First-principles data

At the DD-PBE0 on HSE06 geometries level, the Te_{O} defect in monoclinic zirconium dioxide (#14) (charge -1, spin 1/2, on the O site with 3 Zr at a mean 2.09 Å, about C1 symmetry, nucleus: Zr with 7 O at 2.04 to 2.30 Å, 3.07 Å from the atom with the most spin) (remark: hardly checked against measurements for such a metal; the orbital term is left out, and may be large; the isotropic part lacks core polarization) shows a ⁹¹Zr anisotropic hyperfine coupling constant b (A∥ = a + 2b) of -6.44 MHz.
According to r²SCAN on HSE06 geometries, the La_{Hf}-F_{O} associate in HfZrO₄ (HZO) (#7) (polar orthorhombic phase, Hf and Zr in alternate (001) planes, charge -1, spin 1/2, on the O site with 1 Hf and 2 Zr at a mean 2.11 Å, about C1 symmetry, nucleus: Zr with 7 O at 2.07 to 2.21 Å, 3.31 Å from the atom with the most spin) (remark: hardly checked against measurements for such a metal; the orbital term is left out, and may be large; the isotropic part lacks core polarization; in a test radical the isotropic part was over 25% off the all-electron value) has a ⁹¹Zr anisotropic hyperfine coupling constant b (A∥ = a + 2b) of -3.33 MHz.